Simulation summary

With DFT-r2SCAN, we obtain for Ti4Al5 [I4/mmm] an electrons outside the atoms per formula unit of 0.04.